First-principles data

## amorphous In-Ga oxide (In:Ga = 1:1), O atom (bonded to 2 In and 1 Ga; 3.14 Å from the defect) at an O vacancy with one H 3.7 Å away (charge -1; as H on metal; the missing O was bonded to 1 In and 2 Ga; the metals nearest to the vacant site are In at 1.5 Å, In at 2.0 Å, In at 2.4 Å, In at 3.3 Å and Ga at 3.3 Å)
LAK on r2SCAN geometries results
remark: such values missed their lab check; a learned potential made the glass; it may ionize in a larger cell; metals trap two of the electrons, and in HSE06 such forms are almost never as stable as charge +1
C_Q (e²qQ/h) of ¹⁷O: 4.83 MHz

## amorphous In-Ga oxide (In:Ga = 2:1), O atom (bonded to 3 In and 1 Ga at 1.93 to 2.49 Å), defect-free, quenched sample 4
LAK on r2SCAN geometries results
remark: such values missed their lab check; a learned potential made the glass; the sign means little, as η is near 1
C_Q (e²qQ/h) of ¹⁷O: -3.55 MHz

## amorphous ternary oxide containing gallium and zinc in a mole ratio of 1 to 5, O atom (bonded to 1 Ga and 2 Zn; 3.37 Å from the defect) at an O vacancy holding two H (charge +2; as one H on metal and a hydroxyl; the missing O was bonded to 2 Ga and 1 Zn; nearest metals Ga at 1.7 Å, Zn at 2.0 Å, Ga at 2.9 Å, Zn at 3.0 Å and Ga at 3.3 Å)
HSE06 on r2SCAN geometries results
remark: such values missed their lab check; a learned potential made the glass
C_Q (e²qQ/h) of ¹⁷O: -4.82 MHz

## In-Ga-Zn oxide (amorphous, 10:1:1 metal atomic ratio), O atom (bonded to 4 In; 2.82 Å from the defect) at an O vacancy (charge +2; the missing O was bonded to 4 In; nearest metals In at 2.3 Å, In at 2.5 Å, In at 2.5 Å, In at 3.1 Å and In at 3.6 Å)
HSE06 on r2SCAN geometries results
remark: such values missed their lab check; a learned potential made the glass
C_Q (e²qQ/h) of ¹⁷O: 3.64 MHz

## amorphous In-Ga oxide (In:Ga = 1:5), O atom (neighbours Ga at 1.85 Å (which has 4 O), Ga at 1.87 Å (4 O), Ga at 2.04 Å (5 O); 2.33 Å from the defect) at interstitial H (charge -1; as H on metal; nearest metals Ga at 1.5 Å, Ga at 2.7 Å, Ga at 2.9 Å, In at 3.2 Å and Ga at 3.3 Å)
LAK on r2SCAN geometries results
remark: such values missed their lab check; a learned potential made the glass; usually not the lowest form at this charge; includes a lasting rearrangement of the glass
C_Q (e²qQ/h) of ¹⁷O: 4.90 MHz
asymmetry parameter of the nuclear quadrupole interaction: 0.62

## amorphous ternary oxide containing gallium and zinc in a mole ratio of 1 to 1, O atom (bonded to 2 Ga and 1 Zn; 2.79 Å from the defect) (the higher in coupling of 2 such) at an O vacancy with one H 3.9 Å away (charge -1; as H on metal; the missing O was bonded to 3 Ga; the metals nearest to the vacant site are Ga at 1.3 Å, Ga at 1.5 Å, Zn at 1.8 Å, Zn at 3.2 Å and Zn at 3.3 Å)
DFT (r2SCAN) results
remark: such values missed their lab check; a learned potential made the glass; metals trap two of the electrons
C_Q (e²qQ/h) of ¹⁷O: 5.23 MHz
asymmetry parameter of the nuclear quadrupole interaction: 0.56

## amorphous ternary oxide containing indium and gallium in a mole ratio of 1 to 2, O atom (bonded to 3 Ga; 3.21 Å from the defect) at an O vacancy (charge +2; the missing O was bonded to 2 In and 1 Ga; nearest metals Ga at 2.1 Å, In at 2.2 Å, In at 2.4 Å, Ga at 2.9 Å and Ga at 3.4 Å)
DFT (r2SCAN) results
remark: such values missed their lab check; a learned potential made the glass
C_Q (e²qQ/h) of ¹⁷O: 5.95 MHz
asymmetry parameter of the nuclear quadrupole interaction: 0.07

## amorphous ternary oxide containing indium and zinc in a mole ratio of 2 to 1, O atom (bonded to 2 In and 1 Zn; 3.75 Å from the defect) at interstitial H (charge -1; as a hydroxyl; nearest metals Zn at 2.4 Å, Zn at 2.7 Å, Zn at 2.7 Å, In at 2.8 Å and In at 2.9 Å)
LAK on r2SCAN geometries results
remark: such values missed their lab check; a learned potential made the glass; it may ionize in a larger cell; metals trap two of the electrons, and in HSE06 such forms are almost never as stable as charge +1; includes a lasting rearrangement of the glass
C_Q (e²qQ/h) of ¹⁷O: 4.66 MHz

## amorphous ternary oxide containing indium and zinc in a mole ratio of 1 to 2, O atom (bonded to 1 In and 3 Zn at 1.99 to 2.23 Å), defect-free quenched configuration #7
LAK on r2SCAN geometries results
remark: such values missed their lab check; a learned potential made the glass
C_Q (e²qQ/h) of ¹⁷O: 1.88 MHz

## In-Ga-Zn oxide (amorphous, 1:2:1 metal atomic ratio), O atom (bonded to 2 In, 1 Ga and 1 Zn; 3.12 Å from the defect) at an O vacancy holding one H (charge +1; as H on metal; the missing O was bonded to 2 Ga and 1 Zn; nearest metals Ga at 1.7 Å, Zn at 2.2 Å, Ga at 2.9 Å, Ga at 3.0 Å and Zn at 3.3 Å)
LAK on r2SCAN geometries results
remark: such values missed their lab check; a learned potential made the glass; includes a lasting rearrangement of the glass
C_Q (e²qQ/h) of ¹⁷O: 4.35 MHz

## In-Ga-Zn oxide (amorphous, 4:1:1 metal atomic ratio), O atom (bonded to 3 In; 2.45 Å from the defect) at an O vacancy holding one H (charge -1; as H on metal; the missing O was bonded to 3 In; nearest metals In at 1.4 Å, In at 2.2 Å, In at 2.6 Å, In at 3.6 Å and Ga at 3.8 Å)
HSE06 on r2SCAN geometries results
remark: such values missed their lab check; a learned potential made the glass; metals trap two of the electrons, and in HSE06 such forms are almost never as stable as charge +1; includes a lasting rearrangement of the glass
C_Q (e²qQ/h) of ¹⁷O: 3.78 MHz

## amorphous ternary oxide containing indium and gallium in a mole ratio of 3 to 1, O atom (bonded to 2 In and 1 Ga; 2.99 Å from the defect) at an O vacancy holding one H (charge -1; as H on metal; the missing O was bonded to 3 In and 1 Ga; nearest metals In at 2.1 Å, In at 2.2 Å, Ga at 2.5 Å, In at 2.7 Å and In at 3.6 Å)
DFT (r2SCAN) results
remark: such values missed their lab check; a learned potential made the glass; it may ionize in a larger cell; metals trap two of the electrons, and in HSE06 such forms are almost never as stable as charge +1
C_Q (e²qQ/h) of ¹⁷O: 5.66 MHz
asymmetry parameter of the nuclear quadrupole interaction: 0.11

## In-Ga-Zn oxide (amorphous, 2:1:1 metal atomic ratio), O atom (bonded to 2 In and 1 Zn; 3.17 Å from the defect) at an O vacancy (charge +2; the missing O was bonded to 2 In, 1 Ga and 1 Zn; nearest metals In at 2.1 Å, Ga at 2.4 Å, In at 2.7 Å, Zn at 2.7 Å and In at 3.5 Å)
HSE06 on r2SCAN geometries results
remark: such values missed their lab check; a learned potential made the glass
C_Q (e²qQ/h) of ¹⁷O: 6.05 MHz

## In-Ga-Zn oxide (amorphous, 2:3:1 metal atomic ratio), O atom (bonded to 2 In and 1 Ga; 2.76 Å from the defect) at an O vacancy holding one H (charge +1; as H on metal; the missing O was bonded to 2 In and 2 Ga; nearest metals In at 2.1 Å, Ga at 2.2 Å, Ga at 2.4 Å, In at 2.5 Å and Zn at 2.9 Å)
LAK on r2SCAN geometries results
remark: such values missed their lab check; a learned potential made the glass
C_Q (e²qQ/h) of ¹⁷O: 4.64 MHz

## amorphous ternary oxide containing gallium and zinc in a mole ratio of 5 to 1, O atom (bonded to 3 Ga and 1 Zn; 3.61 Å from the defect) at interstitial H (charge -1; as H on metal; nearest metals Ga at 1.6 Å, Ga at 1.7 Å, Ga at 2.8 Å, Ga at 3.0 Å and Ga at 3.1 Å)
LAK on r2SCAN geometries results
remark: such values missed their lab check; a learned potential made the glass; usually not the lowest form at this charge
C_Q (e²qQ/h) of ¹⁷O: 2.24 MHz

## amorphous ternary oxide containing indium and zinc in a mole ratio of 1 to 3, O atom (bonded to 4 Zn; 3.91 Å from the defect) at an O vacancy (charge 0; the missing O was bonded to 4 Zn; nearest metals Zn at 1.6 Å, Zn at 1.8 Å, Zn at 1.9 Å, Zn at 2.1 Å and Zn at 3.5 Å)
LAK on r2SCAN geometries results
remark: such values missed their lab check; a learned potential made the glass
C_Q (e²qQ/h) of ¹⁷O: -1.77 MHz

## In-Ga-Zn oxide (amorphous, 1:4:1 metal atomic ratio), O atom (bonded to 1 In, 1 Ga and 1 Zn; 3.00 Å from the defect) at an O vacancy (charge 0; the missing O was bonded to 1 In and 2 Ga; nearest metals Ga at 1.3 Å, In at 1.9 Å, Ga at 2.0 Å, Zn at 3.3 Å and Ga at 3.4 Å)
DFT (r2SCAN) results
remark: such values missed their lab check; a learned potential made the glass
C_Q (e²qQ/h) of ¹⁷O: 5.28 MHz
asymmetry parameter of the nuclear quadrupole interaction: 0.39

## amorphous In-Zn oxide (In:Zn = 5:1), O atom (bonded to 3 In and 1 Zn; 3.28 Å from the defect) at interstitial H (charge +1; as a hydroxyl; nearest metals Zn at 2.3 Å, Zn at 2.3 Å, In at 2.5 Å, In at 2.6 Å and In at 2.7 Å)
HSE06 on r2SCAN geometries results
remark: such values missed their lab check; a learned potential made the glass
C_Q (e²qQ/h) of ¹⁷O: -3.01 MHz

## non-crystalline Ga2O3, O atom (bonded to 3 Ga; to 2 Ga without the defect; 3.76 Å from the defect) at an O vacancy (charge +2; the missing O was bonded to 3 Ga; nearest metals Ga at 1.9 Å, Ga at 2.4 Å, Ga at 2.7 Å, Ga at 3.0 Å and Ga at 3.2 Å)
DFT (r2SCAN) results
remark: such values missed their lab check; a learned potential made the glass
C_Q (e²qQ/h) of ¹⁷O: 6.09 MHz
asymmetry parameter of the nuclear quadrupole interaction: 0.64

## a-InGaZnO4 model prepared by cooling at 3 K/ps, O atom (bonded to 1 In, 1 Ga and 1 Zn; 2.92 Å from the defect) at an O vacancy holding one H (charge +1; as H on metal; the missing O was bonded to 1 In, 1 Ga and 1 Zn; nearest metals Zn at 1.8 Å, In at 2.0 Å, Ga at 2.5 Å, Ga at 3.3 Å and In at 3.7 Å)
HSE06 on r2SCAN geometries results
remark: such values missed their lab check; a learned potential made the glass; the sign means little, as η is near 1
C_Q (e²qQ/h) of ¹⁷O: 3.59 MHz

## amorphous ternary oxide containing gallium and zinc in a mole ratio of 2 to 1, O atom (bonded to 1 Ga and 2 Zn; 3.18 Å from the defect) at an O vacancy holding one H (charge +1; as H on metal; the missing O was bonded to 2 Ga and 1 Zn; nearest metals Ga at 1.8 Å, Zn at 2.1 Å, Ga at 2.7 Å, Ga at 3.6 Å and Ga at 3.6 Å)
DFT (r2SCAN) results
remark: such values missed their lab check; a learned potential made the glass
C_Q (e²qQ/h) of ¹⁷O: 5.88 MHz
asymmetry parameter of the nuclear quadrupole interaction: 0.38

## In-Ga-Zn oxide (amorphous, 3:1:1 metal atomic ratio), O atom (bonded to 3 In and 1 Zn; 3.64 Å from the defect) at an O vacancy with one H 2.1 Å away (charge -1; as H on metal; the missing O was bonded to 1 In and 3 Zn; the metals nearest to the vacant site are Zn at 1.6 Å, Zn at 1.9 Å, In at 2.0 Å, Zn at 2.7 Å and Zn at 3.3 Å)
HSE06 on r2SCAN geometries results
remark: such values missed their lab check; a learned potential made the glass; it may ionize in a larger cell; metals trap two of the electrons, and in HSE06 such forms are almost never as stable as charge +1
C_Q (e²qQ/h) of ¹⁷O: 2.39 MHz

## In-Ga-Zn oxide (amorphous, 1:3:6 metal atomic ratio), O atom (of a hydroxyl; neighbours Ga at 1.92 Å (which has 4 O), Zn at 1.98 Å (4 O); H at 0.980 Å; 0.98 Å from the defect) at interstitial H (charge -1; as a hydroxyl; nearest metals Zn at 2.4 Å, Ga at 2.4 Å, Ga at 2.6 Å, Ga at 2.8 Å and Zn at 3.1 Å)
DFT (r2SCAN) results
remark: such values missed their lab check; a learned potential made the glass; metals trap two of the electrons, and in HSE06 such forms are almost never as stable as charge +1
C_Q (e²qQ/h) of ¹⁷O: -5.31 MHz
asymmetry parameter of the nuclear quadrupole interaction: 0.86

## amorphous ternary oxide containing gallium and zinc in a mole ratio of 1 to 2, O atom (bonded to 1 Ga and 3 Zn; to 1 Ga and 2 Zn without the defect; 3.61 Å from the defect) at an O vacancy (charge +2; the missing O was bonded to 3 Zn; nearest metals Zn at 1.8 Å, Zn at 1.9 Å, Ga at 3.0 Å, Ga at 3.1 Å and Ga at 3.2 Å)
DFT (r2SCAN) results
remark: such values missed their lab check; a learned potential made the glass; includes a lasting rearrangement of the glass
C_Q (e²qQ/h) of ¹⁷O: 3.60 MHz
asymmetry parameter of the nuclear quadrupole interaction: 0.75

## In-Ga-Zn oxide (amorphous, 2:1:2 metal atomic ratio), O atom (bonded to 3 In; 3.87 Å from the defect) at an O vacancy with one H 3.5 Å away (charge -1; as H on metal; the missing O was bonded to 1 In, 1 Ga and 1 Zn; the metals nearest to the vacant site are Zn at 1.7 Å, In at 1.9 Å, In at 2.4 Å, Zn at 3.3 Å and In at 3.4 Å)
DFT (r2SCAN) results
remark: such values missed their lab check; a learned potential made the glass; it may ionize in a larger cell; metals trap two of the electrons, and in HSE06 such forms are almost never as stable as charge +1
C_Q (e²qQ/h) of ¹⁷O: -2.74 MHz
asymmetry parameter of the nuclear quadrupole interaction: 0.89

## amorphous ternary oxide containing indium and zinc in a mole ratio of 1 to 5, O atom (bonded to 4 Zn at 1.98 to 2.14 Å), defect-free quenched configuration #5
r2SCAN with semicore states results
remark: such values missed their lab check; a learned potential made the glass; the sign means little, as η is near 1
C_Q (e²qQ/h) of ¹⁷O: -3.43 MHz

## In-Ga-Zn oxide (amorphous, 3:1:2 metal atomic ratio), O atom (bonded to 2 In and 2 Zn; 2.67 Å from the defect) at an O vacancy (charge 0; the missing O was bonded to 3 In and 1 Ga; nearest metals In at 1.9 Å, In at 2.1 Å, In at 2.3 Å, Ga at 2.9 Å and Zn at 3.3 Å)
LAK on r2SCAN geometries results
remark: such values missed their lab check; a learned potential made the glass
C_Q (e²qQ/h) of ¹⁷O: 2.17 MHz

## In-Ga-Zn oxide (amorphous, 5:1:3 metal atomic ratio), O atom (bonded to 2 In and 2 Zn at 1.97 to 2.23 Å), defect-free quenched configuration #6
r2SCAN with semicore states results
remark: such values missed their lab check; a learned potential made the glass; the sign means little, as η is near 1
C_Q (e²qQ/h) of ¹⁷O: 1.92 MHz

## amorphous ternary oxide containing indium and zinc in a mole ratio of 1 to 1, O atom (bonded to 1 In and 2 Zn; 3.03 Å from the defect) at interstitial H (charge +1; as a hydroxyl; nearest metals Zn at 2.3 Å, Zn at 2.3 Å, Zn at 2.6 Å, Zn at 2.9 Å and In at 3.0 Å)
LAK on r2SCAN geometries results
remark: such values missed their lab check; a learned potential made the glass
C_Q (e²qQ/h) of ¹⁷O: 3.16 MHz

## In-Ga-Zn oxide (amorphous, 1:1:4 metal atomic ratio), O atom (bonded to 1 Ga and 2 Zn at 1.82 to 1.96 Å), defect-free quenched configuration #6
LAK on r2SCAN geometries results
remark: such values missed their lab check; a learned potential made the glass
C_Q (e²qQ/h) of ¹⁷O: 4.07 MHz

## In-Ga-Zn oxide (amorphous, 3:2:1 metal atomic ratio), O atom (bonded to 2 In and 1 Ga; 3.34 Å from the defect) at an O vacancy holding one H (charge +1; as H on metal; the missing O was bonded to 2 In and 1 Ga; nearest metals Ga at 1.8 Å, In at 2.2 Å, In at 2.3 Å, In at 3.6 Å and Ga at 3.7 Å)
HSE06 on r2SCAN geometries results
remark: such values missed their lab check; a learned potential made the glass
C_Q (e²qQ/h) of ¹⁷O: -3.78 MHz

## In-Ga-Zn oxide (amorphous, 1:3:2 metal atomic ratio), O atom (bonded to 1 Ga and 3 Zn; 3.19 Å from the defect) at interstitial H (charge -1; as H on metal; nearest metals Zn at 1.8 Å, In at 2.0 Å, Zn at 2.6 Å, Ga at 2.8 Å and Ga at 2.9 Å)
LAK on r2SCAN geometries results
remark: such values missed their lab check; a learned potential made the glass; usually not the lowest form at this charge
C_Q (e²qQ/h) of ¹⁷O: -1.98 MHz